DFT results

Calculations on ErNiGe2 (space group Immm) with GGA-PBE yield a formation energy of -0.69 eV/atom.
With r²SCAN, we obtain for LiNpO4 (space group C2/m) (spin-restricted) a formation energy of -2.57 eV/atom.
With r2SCAN+U, we obtain for CsKVF7 (space group Pmmn) a formation energy of -2.96 eV/atom.
With r²SCAN, we obtain for MnFeAl2 (space group I4/mmm) a formation energy of -0.29 eV/atom.